{"compound": "gaseous SeOCl", "system": "name: chlorooxoselenium", "method": "G0W0@ωB97X-D3(BJ)//ωB97X-D3(BJ)", "remark": "not checked against measurements", "BE of occupied level 7 (levels counted from the highest, degeneracies grouped) [eV]": 13.5, "BE of occupied level 8 (levels counted from the highest, degeneracies grouped) [eV]": 14.4, "BE of occupied level 9 (levels counted from the highest, degeneracies grouped) [eV]": 14.8, "BE of occupied level 10 (levels counted from the highest, degeneracies grouped) [eV]": 15.2, "BE of occupied level 11 (levels counted from the highest, degeneracies grouped) [eV]": 15.5, "BE of occupied level 12 (levels counted from the highest, degeneracies grouped) [eV]": 20.9}
{"compound": "gaseous MoO2Cl(OMe)", "system": "name: chloro(methoxo)dioxomolybdenum", "method": "binary-encounter-Bethe (BEB) theory on G0W0 levels//ωB97X-D3(BJ)", "remark": "not checked against measurements", "electron collisional ionisation rate coefficient in a Maxwellian plasma with kT_e = 2 eV [m³/s]": 1.7e-16, "electron collisional ionisation rate coefficient in a Maxwellian plasma with kT_e = 3 eV [m³/s]": 1.9e-15, "electron collisional ionisation rate coefficient in a Maxwellian plasma with kT_e = 5 eV [m³/s]": 1.5e-14, "electron collisional ionisation rate coefficient in a Maxwellian plasma with kT_e = 10 eV [m³/s]": 8.9e-14}
{"compound": "Se-doped 4H-SiC (P6₃mc, 3.0×10²¹ cm⁻³, 6.25% of Si sites substituted)", "system": "r2SCAN cell dimensions of the dopant-free crystal, periodic neutral dopants, k site 4-fold coordinated by C, local point group m, spin-orbit effects excluded", "method": "TASK on r2SCAN geometries", "remark": "not checked against measurements; another form is close in energy, and other methods may prefer it", "calculated energy gap between the highest occupied and lowest unoccupied bands of the doped cell on the k-point mesh [eV]": 0.298}
{"compound": "the gas-phase ion-pair formation e⁻ + SnCl2(NMe2) → SnCl2⁻ + NMe2⁺ (rearranged) + e⁻", "method": "PBE0-D3(BJ)//ωB97X-D3(BJ)", "remark": "not checked against measurements", "thermochemical reaction threshold ΔE(0 K) [eV]": 5.33}
{"compound": "hexagonal La2O3", "space_group": "P-3m1", "system": "Ni_La defect, charge -2, spin 1/2, about C1 symmetry, nucleus: La with 7 O at 2.37 to 2.75 Å, 4.63 Å from the atom with the most spin", "method": "DFT-HSE06", "remark": "hardly checked against measurements for such a metal; the isotropic part lacks core polarization", "¹³⁹La Fermi contact hyperfine coupling [MHz]": 13.2, "axial component T of the ¹³⁹La A-tensor (A∥ = a_iso + 2T) [MHz]": 1.89}
{"compound": "defect complex of an oxygen vacancy and an added hydrogen atom near the a-ZrO2/a-Al2O3 heterointerface", "system": "d_int = 1.9 Å (in a-Al2O3, from interface #1)", "method": "DFT-HSE06", "remark": "one site in one model", "total spin magnetic moment (q = +1) [μ_B]": 0.00, "nearest-neighbor distance of the H atom, to Al, charge state +1 [angstrom]": 1.652, "IAO partial charge on H (charge state +1) [e]": -0.27}
{"compound": "ordered In0.25Al0.75As", "space_group": "P-43m", "system": "F_As defect, atomically ordered alloy, growth limit most favourable to defect formation, fluorine and arsenic chemical potentials of -5.01 and -0.78 eV, respectively, measured from the elements", "method": "r2SCAN with HSE06 band edges", "remark": "an unsure finite-size correction; not checked against measurements", "E_form at the VBM (q = -3) [eV]": 9.29, "E_form at the VBM (q = -4) [eV]": 11.91}
{"compound": "amorphous SiO2 surface with OH at an areal density of 4.1 nm⁻²", "system": "Cl atom (bonded to Ta; Cl-Ta 2.26 Å) of intact adsorbed TaCl5, θ = 0.69 nm⁻²", "method": "PBEsol ΔSCF on r2SCAN+rVV10 geometries", "remark": "not checked against measurements; one small patch, and a learned potential made the glass; the surface is metastable, as it has a lower form", "Cl 2p3/2 BE shift from the 5-atom average of Cl bonded to Ta in gas-phase TaCl5 [eV]": -0.96}
{"compound": "surface reaction Al(Me-amd)(CH3)2* ⟶ Al(CH3)2* + Me-amd* on a Co(0001) slab", "system": "Me-amd: N,N'-dimethylacetamidinate", "method": "optB88-vdW//rev-vdW-DF2", "remark": "the same calculation in rev-vdW-DF2 missed its lab check; the top lies below the separated reactants or products", "activation energy from the adsorbed reactant [eV]": 0.32, "ETS relative to the gas-phase reactant [eV]": -1.42}
{"compound": "amorphous HfO2 surface with OH at an areal density of 6.7 nm⁻²", "system": "C atom (in C6H17HfN2O; bonded to 2 H, N and C; 1.1 Å below the adsorbate-free surface's top heavy atom) of the adsorbed product of the step O-Hf(NEtMe)3* + H2O → O-Hf(NEtMe)2(OH)* + HNEtMe (earlier: Hf(NEtMe)4 binds at O-H and loses NEtMe as HNEtMe), θ = 0.84 nm⁻²", "method": "r2SCAN on r2SCAN+rVV10 geometries", "remark": "one small patch, and a learned potential made the glass; the product may have lower forms", "Bader atomic charge q(C) in the electronic ground state [e]": 0.40, "Q_Bader of C (final state, incl. core-hole charge) [e]": -0.72, "increase in the adsorbate's Bader electron population with the core hole (an overestimate of the charge transfer)": 0.14}
{"compound": "Ga-Zn-O in the amorphous phase (Ga:Zn at. ratio 1:2)", "system": "Ga atom (bonded to 4 O at 1.81 to 1.88 Å), non-defective cell, melt-quench realization 7", "method": "r2SCAN with semicore states", "remark": "such values missed their lab check; a learned potential made the glass", "⁷¹Ga NMR quadrupolar coupling parameter C_Q [MHz]": -15.5}
{"compound": "one Cu atom adsorbed on two Al monolayers grown pseudomorphically on Ru(0001)", "method": "transition-state theory on PBEsol with r2SCAN+rVV10's prefactor", "remark": "not checked against measurements; the adatom is metastable, as it's lower once it enters or rearranges the surface; the added element's arrangement is assumed; only a scale, as the barrier is under 3 kT", "Γ_hop per path in the easiest direction at 25 °C [s⁻¹]": 2.3e+12}
{"compound": "4H hexagonal RbNbO3", "system": "stress-free", "method": "DFT (LDA)", "remark": "not checked against measurements; the perovskite cell is probably only metastable; the 4H hexagonal cell's phonons weren't tested", "ΔE vs. perovskite [meV per formula unit]": 322.6}
{"compound": "a bilayer of ZrSSe (Se-Zr-S from the bottom) on PtSe2 in AbC BcA stacking", "system": "sites lettered from the bottom, anions in capitals, strained to a common lattice", "method": "DFT (LDA)", "remark": "not checked against measurements", "relative stacking energy (AbC AbC taken as zero) [meV per unit cell]": 55.01, "interlayer separation measured between the facing planes of atoms [angstrom]": 2.971, "Δφ (electrostatic potential in vacuum, above minus below) [mV]": 12.7, "interlayer shear mode of rigid layers [cm^-1]": 11.9, "interlayer breathing mode frequency in the rigid-layer approximation [cm^-1]": 32.3}
{"compound": "β-Si3N4(0001) with a mixed termination of 6.0 NH2 nm⁻² and 6.0 NH nm⁻²", "system": "etch step (*N)2SiF2 + PF3(g) → (*N)SiF3 + *N(PF2) (PF3 breaking the Si-N back bond; once the site has reacted with 1 HF; the site also has a dative bond to *NH2), lateral cell size: 1.50 nm²", "method": "HSE06-D3(BJ)//r2SCAN+rVV10 with a ωB97M-V cluster correction", "remark": "not checked against measurements", "E_ads of the reactant (negative if bound) [eV]": -0.43}
{"compound": "anatase TiO2", "space_group": "I41/amd", "system": "(Al_Ti + Y_Ti) complex, charge -1, spin 1/2, about Cs symmetry, nucleus: Y with 6 O at 2.12 to 2.34 Å, part of the defect, 2.34 Å from the atom with the most spin", "method": "DFT-HSE06", "remark": "this charge is never the stable one; the isotropic part lacks core polarization", "⁸⁹Y isotropic hyperfine coupling constant [MHz]": 5.03, "⁸⁹Y dipolar hyperfine coupling constant T (A∥ = A_iso + 2T) [MHz]": -0.51}
{"compound": "extra O atom at an interstitial site near the SiO2/Si3N4 interface", "system": "host a-SiO2, depth from interface 1: 3.0 Å, bonded neighbors: 2 Si at q = 0, 2 Si at q = -2", "method": "DFT-HSE06", "remark": "one site in one model; a metastable level; the defect moves or rebonds away from this site; its depth differs with its charge; this method missed its lab check", "thermodynamic transition level ε(0/-1) relative to the valence band maximum of amorphous Si3N4 [eV]": 1.70, "energy from the 0/-1 transition level up to the amorphous Si3N4 CBM [eV]": 2.74, "thermodynamic transition level ε(0/-1) relative to the valence band maximum of amorphous SiO2 [eV]": 4.09, "energy from the 0/-1 transition level up to the amorphous SiO2 CBM [eV]": 3.38}
{"compound": "lone CO molecule on free-standing graphene with a one-ring nanopore of six missing atoms", "method": "RPBE-D3(0) on r2SCAN+rVV10 geometries", "remark": "r2SCAN+rVV10 missed its lab check on the few such cases measured; one such state, which may not be the lowest", "energy relative to the free gas, dissociated and chemisorbed [eV]": -4.53}
{"compound": "hexagonal BN", "system": "(C_B + Mg_B) complex, at the measured lattice, charge -1, spin 1/2, about C1 symmetry, nucleus: B with 3 N at 1.38 to 1.51 Å, 2.59 Å from the atom with the most spin", "method": "r2SCAN on HSE06 geometries", "remark": "this charge is never the stable one; in a test radical the isotropic part was over 25% off the all-electron value", "¹¹B isotropic HFCC [MHz]": 5.41, "¹¹B anisotropic hyperfine constant b (A∥ = a + 2b) [MHz]": 2.09}
{"compound": "rutile SnO2", "system": "Ca_Sn defect, charge +1, spin 3/2, about Cs symmetry, nucleus: Sn with 6 O at 2.00 to 2.13 Å, 2.13 Å from the atom with the most spin", "method": "DD-PBE0 on HSE06 geometries", "remark": "the ground state is unsure", "Voronoi atomic spin population ρ [electrons]": -0.006}
{"compound": "OH⁻-induced rupture of the Ge–Ge bond in the model germanium cluster GeH(GeH3)2-GeH3 in water with N(CH3)4⁺ present", "system": "with 3 extra waters treated explicitly, 1 mol L⁻¹ preassembled etchant, direct pathway involving no adduct", "method": "ωB97M-V/SMD//B3LYP-D4", "remark": "this method missed its lab check", "electronic energy of the reactant complex relative to the isolated reactants [kJ/mol]": -33.6, "relative electronic energy of the bond-cleaved intermediate with a new group on the central atom (separated reactants as zero) [kJ/mol]": 12.7, "electronic energy of TS2 (H transfer) relative to the separated reactants [kJ/mol]": 54.5, "electronic energy of the post-reactive complex measured from the reactants at infinite separation [kJ/mol]": -9.8}
{"compound": "Ta3N5", "space_group": "Cmcm", "system": "interstitial K, with chemical potentials relative to the elements of -0.75 eV for K", "method": "r2SCAN with HSE06 band edges + a hydrogenic model with r2SCAN's band mass", "remark": "a lower state may be missing; not checked against measurements", "E_form at the VBM (q = 0) [eV]": 2.01}
{"compound": "amorphous mixed oxide of indium, gallium and zinc in the atomic proportions 3:2:1", "system": "O atom (neighbours Ga at 1.85 Å (which has 4 O), In at 2.19 Å (6 O), In at 2.22 Å (4 O); 3.24 Å from the defect) at an O vacancy (charge 0; the missing O was bonded to 3 In and 1 Zn; nearest metals In at 1.9 Å, Zn at 1.9 Å, In at 2.1 Å, In at 3.2 Å and Zn at 3.5 Å)", "method": "r2SCAN ΔSCF", "remark": "not checked against measurements; a learned potential made the glass; it may ionize in a larger cell", "ΔEB(O 1s) with respect to the pristine-film O average [eV]": -0.64}
{"compound": "CH2NCCH(ads) → CHCN(ads) + CH2(ads) on η2-phase CuAl(001), Al/Cu-terminated, Miller indices referred to axes b < c < a", "method": "r2SCAN+rVV10//rev-vdW-DF2", "remark": "the same calculation in rev-vdW-DF2 missed its lab check", "activation energy from the adsorbed reactant [eV]": 1.30, "ETS relative to the gas-phase reactant [eV]": -2.40}